| Compound | Space group | Case | experimental value | Theory | Remark | Result |
|---|---|---|---|---|---|---|
| clean TiN (100) facet | - | reaction [C2H6N]* + RuCp2 → C5H5* + [C2H6N]Ru(C5H5) (RuCp2 = bis(cyclopentadienyl)ruthenium) at a full inhibitor layer of bis(dimethylamino)dimethylsilane (bound by SiMe2(NMe2)2 → SiC4H12N* + C2H6N*; 1.1 per nm²), 1.78 nm² cell, gas at 10 Pa | - | transition-state theory on r2SCAN+rVV10 | not checked against measurements; a structure isn't fully relaxed; an upper limit; from a constrained structure, not a true saddle; its electronic state is in doubt; with estimated vibrations | log10 of the attempt frequency for reaction from the adsorbed state in s⁻¹ at 250 °C 12.8; log k (base 10, k in s⁻¹) for the surface reaction from the adsorbed state at 250 °C -20.7 |
| reaction Ni(iPr-dad)2* + O* → Ni(CH3CH(CH3)NCHCHNC(CH3)CH3)(iPr-dad)* + OH* on Ni(111) | - | iPr-dad: 1,4-diisopropyl-1,4-diazabutadiene | - | RPBE//rev-vdW-DF2 | this method puts whole depositions too far uphill | ΔEr (each adsorbed species calculated separately) -0.62 eV |
| YPtP | P-6m2 | - | - | r2SCAN + Boltzmann transport with electron-phonon scattering | this method missed its lab check on Hall coefficients for a constant mean free path | ordinary low-field Hall coefficient RH for B ∥ a at 295 K (negative for electrons) -1.36 ×10⁻¹⁰ m³/C; low-field ordinary Hall coeff. (295 K, B ∥ c, n-type negative) 13.9 ×10⁻¹⁰ m³/C; low-field ordinary Hall constant at 295 K, averaged over field directions (positive if hole-like) 3.72 ×10⁻¹⁰ m³/C; 295 K Hall mobility calculated from directional means (phonon scattering only) 14 cm2/V·s |
| Σ9 (114)[1-10] symmetric tilt bicrystal of bcc Mo with interstitial H at the grain boundary | - | one H atom per 0.21 nm² of boundary, pulled along its normal at 0 K with the lateral lattice held, 36-site bicrystal 4.5 Å across at its narrowest with boundaries 14 Å apart, strain counted from the clean bicrystal's length, tension positive | - | DFT-r2SCAN | not fully relaxed | normal stress under 14.25% tensile strain 18.9 GPa; normal stress under 15% tensile strain 16.4 GPa |
| gas-phase reaction Ti(N(CH3)2)3Cp → Ti(CH3NCH2)(N(CH3)2)Cp + HN(CH3)2 | - | - | - | r2SCAN+rVV10//PBE0-D3(BJ) | not checked against measurements | molar reaction enthalpy at 298 K 165.0 kJ/mol |
| borosilicate glass (BSG) wet-etch step in which aqueous HF2⁻ cleaves the B–O bond of the model cluster [B(OH)F2-OSiH3]⁻ | - | 3 further explicit waters, etchant at 1 mol/L, dissociative path | - | LC-ωPBE-D3(BJ)/SMD//B3LYP-D4 | this method missed its lab check; continuum solvation is poor at so high a charge | ΔGRC relative to isolated reactants (T = 25 °C) 28.7 kJ/mol; ΔG of INT relative to isolated reactants at 25 °C (bond broken, vacated site empty) 92.1 kJ/mol; Gibbs energy ΔG of the post-reactive complex relative to the reactants at infinite separation (25 °C) 19.3 kJ/mol |
| Ru(0001), with a full layer of H in fcc hollows | - | C atom (bonded to 2 C, and to 2 Ru of the surface) of intact adsorbed 3-hexyne, coverage 0.99 per nm² | - | r2SCAN on r2SCAN+rVV10 geometries | at best metastable, as a reacted form is lower; a bond of the surface opens | ground-state Bader charge of C -0.24 e; final-state partial charge on C from Bader analysis, including the charge of the core hole -1.09 e; core-hole-induced increase in the adsorbate's Bader electron count (overestimates CT) 0.99 |
| alpha-Ga2O3 | - | C at the O position, charge +4, C relaxed off the site, like an interstitial beside a vacancy, no free-carrier scattering, 1e20 defects/cm³, averaged over directions | - | PBEsol (partly with r2SCAN force constants) + T-matrix and Boltzmann transport | the same calculation in r2SCAN missed its lab check on dopants that give free carriers; the defect's scattering is probably a little low | κph at T = 200 K 12.5 W/m·K; κph at T = 400 K 7.32 W/m·K; κph at T = 600 K 5.40 W/m·K |
| amorphous In-Ga-Zn-O (In:Ga:Zn = 3:1:2) | - | O atom (bonded to 2 In and 1 Ga; 3.92 Å from the defect) at interstitial H (charge -1; as a hydroxyl; nearest metals In at 2.6 Å, In at 2.7 Å, In at 3.0 Å, In at 3.0 Å and In at 3.1 Å) | - | DFT-r2SCAN | not checked against measurements; a learned potential made the glass; the structure isn't a minimum in HSE06; it may ionize in a larger cell; metals trap two of the electrons, and in HSE06 such forms are almost never as stable as charge +1; includes a lasting rearrangement of the glass; without the cell's charged background, about 0.2 eV higher per unit of positive charge; with the core hole its sign may differ | initial-state O 1s core-level shift (CLS) from the mean O binding energy in the defect-free film -0.11 eV; initial-state O 1s core-level binding energy shift relative to the same atom in the defect-free structure -0.24 eV |
| clean (001)-oriented monoclinic HfO2 surface | - | O atom (bonded to H and C, and to Hf of the surface; donating an H bond to O) of intact adsorbed acetic acid, coverage 0.95 per nm² | - | PBEsol ΔSCF on r2SCAN+rVV10 geometries | its lab check passed, but had no case like this; the surface is metastable, as it has a lower form; at best metastable, as a reacted form is lower; a bond of the surface opens | O 1s core-electron binding energy (CEBE) from the adsorbate-free substrate's vacuum level on a scale anchored to one measured line 538.71 eV; O 1s CLS relative to the substrate component 2.53 eV |
| GaN | - | pair made of Sc at the Ga position and a Ga vacancy, net spin 3 μB at charge 0 and 2 μB at charge -1 | - | DD-r2SCAN | the spin is unsure | total mass-weighted distortion ΔQ (0/-1) 1.95 amu^½ Å; largest atom displacement on changing charge state, 0/-1 0.13 Å |
| gas-phase reaction Se(OSiMe3)2 → Se(OSiMe3) + OSiMe3 | - | - | - | r2SCAN-D4//PBE0-D3(BJ) | not checked against measurements | bond dissociation enthalpy at 298 K 279.4 kJ/mol |
| CH3C(N)NH(a) → CH3C(N)N(a) + H(a) on the Co(0001) facet | - | - | - | rev-vdW-DF2 | - | TS N···H distance (bond cleavage) 1.43 Å; rigid-slab imaginary frequency at the first-order saddle point, given as a positive number 1090 cm⁻¹; net Bader charge of the adsorbate at the transition state -1.12 e; ΔZPE‡ (forward) -0.19 eV |
| zinc-blende AlAs | F-43m | vacancy of Al, in its lowest form at each charge | - | DD-r2SCAN | the same atoms are lower as another defect; the spin is unsure; not checked against measurements | P_min (q = +1, EF at VBM), lowest principal value of the elastic dipole tensor Pij (P > 0 for expansion) 1.2 eV; intermediate principal value of the elastic dipole tensor (positive = expansive) for charge state +1, Fermi level at the VBM 3.0 eV; largest principal value of the elastic dipole tensor in charge state +1 with the Fermi level at the VBM (positive for lattice expansion) 3.0 eV |
| amorphous InGaZnO4 | - | Zn atom (neighbours O at 1.91, 1.91, 1.97 and 2.39 Å; nearest metal Ga at 2.84 Å; 2.69 Å from the defect) at an O vacancy (charge +2; the missing O was bonded to 1 In, 1 Ga and 1 Zn; nearest metals In at 2.2 Å, Ga at 2.4 Å, Zn at 2.7 Å, Zn at 2.8 Å and In at 3.2 Å) | - | HSE06 ΔSCF on r2SCAN geometries | not checked against measurements; a learned potential made the glass; without the cell's charged background, about 0.2 eV higher per unit of positive charge | Zn 2p core-level binding energy shift relative to the Zn average in the defect-free film 0.79 eV |
| dissociation of adsorbed BN into adsorbed B and N on Si-terminated TaSi2(10-12) | - | - | - | RPBE//rev-vdW-DF2 | - | Ea from the adsorbed reactant 0.89 eV |
| CHC* → CH* + C* step on the tetragonal WSi2(112) surface with Si termination | - | - | - | harmonic transition-state theory on optB88-vdW//rev-vdW-DF2 | the same calculation in rev-vdW-DF2 missed its lab check on barriers; the surface itself rearranges; a much lower path may exist | log10 kb (s⁻¹ per site, unit coverages) at 300 °C -0.2 |
| GaAs | - | Ge at the As position | GaAs (F-43m): defect level above the valence band = 0.04 eV (for Ge, acceptor); GaAs (zincblende, F-43m): defect level above the valence band = 0.038 eV (for Ge, acceptor) | r2SCAN with HSE06 band edges | spin-orbit coupling matters here, and is left out; may be too deep; only probably shallow; this method missed its lab check | charge-state transition level (0/-1) referenced to the VBM 0.12 eV; charge-state transition level (0/-1) under the CBM 1.24 eV |
| 3C-SiC (F-43m) with Ge on 1.56% of the C sites (7.6×10²⁰ cm⁻³) | - | periodic array of neutral dopants, at the undoped r2SCAN lattice, no spin-orbit coupling | - | DFT-r2SCAN | not checked against measurements | CBM shift upon doping, with host-core alignment -0.014 eV; retained spectral weight at the conduction band minimum (CBM) 99 %; Ge share of the CB edge 1.3 % |
| hexagonal BN | - | Ba at the B position | - | r2SCAN+rVV10 | the spin is unsure; this charge state isn't settled | μ_Ba in the PAW sphere at defect charge state q = +1 0.00 μB |
| aqueous-phase reaction of HF plus H3O⁺ with the hafnium silicate model cluster Hf(OH)3–OSi(OH)3 that breaks the Hf–O bond | - | 3 further explicit waters, etchant at 1 mol/L, its parts already together, a path on which the metal first binds the new group | - | r2SCAN-D4/SMD//B3LYP-D4 | this method missed its lab check; includes the metal's uptake of water; the metal may hold too few waters; forms with a further bridge, which can be much lower, were left out | ΔGRC relative to isolated reactants (T = 25 °C) -85.0 kJ/mol; Gibbs free energy of the first transition state (Hf-F bond formation) relative to the separated reactants at 25 °C -56.1 kJ/mol; ΔG of the first intermediate (bond unbroken, new non-aqua ligand on the metal) vs. separated reactants at 25 °C -123.0 kJ/mol; Gibbs free energy change from the isolated reactants to the second transition state (hydrogen transfer) at 25 °C -87.1 kJ/mol; Gibbs energy of the 2nd intermediate with respect to the infinitely separated reactants at 25 °C (bond retained, new group other than water coordinated to the metal) -86.4 kJ/mol; G_rel of the 3rd TS (Hf-O bond-breaking step, T = 25 °C, zero at isolated reactants) -62.9 kJ/mol |
| gas-phase reaction WF6 + B(OH)(OSiH3)2 → W(OB(OSiH3)2)F5 + HF | - | second reactant: a molecular model of boron's hydroxyl; surface modeled: silica | - | transition-state theory with Eckart tunneling on PBE0-D3(BJ)//ωB97X-D3(BJ) | not checked against measurements | log10 k_HPL at 100 °C (k in cm³/molecule/s) -26.8; log10 k_HPL at 200 °C (k in cm³/molecule/s) -24.3; log10 k_HPL at 300 °C (k in cm³/molecule/s) -22.7; log10 k_HPL at 400 °C (k in cm³/molecule/s) -21.6 |
| ZrO2:Al,Nb (12.5 and 12.5 cat%, respectively) in the monoclinic P21/c phase | - | stress-free, one quasi-random Zr24Al4Nb4O64 cell | - | r2SCAN+rVV10 | not checked against measurements | polycrystalline bulk modulus in the Hill approximation 191 GPa; isotropic aggregate shear modulus, (GV + GR)/2 82 GPa |
| Gd_Ga at the 180° (10-10) domain wall in wurtzite GaN | - | the zigzag inversion boundary IDB*, charge 0, one defect per 99 Å² of wall, wall moving held flat | - | LDA on r2SCAN+rVV10 geometries | not checked against measurements | energy barrier for the domain wall to step through the defect in the easier direction 3.356 eV; activation energy for the domain wall to step through the defect (harder direction) 3.589 eV; overall migration barrier of the domain wall past the defect in the easier direction 3.598 eV; Ea for domain-wall motion past the defect (overall, hard direction) 3.620 eV; domain-wall motion barrier without the defect, for the same wall area 3.459 eV |